DFT results

Within r2SCAN+rVV10, a surface Al atom (bonded to 5 O, and to N of the adsorbate; 1.9 Å below the adsorbate-free surface's top heavy atom) beside intact adsorbed BuNH2 on amorphous Al2O3 surface at a coverage of 7.2 OH per nm² (surface concentration Γ = 0.90 nm⁻²) (remark: one small patch, and a learned potential made the glass; the surface is metastable, as it has a lower form) is found to have a shortest bond length Al-O of 1.83 Å, a longest bond length Al-O of 2.13 Å and a bond length Al-N (to the adsorbate) of 2.06 Å.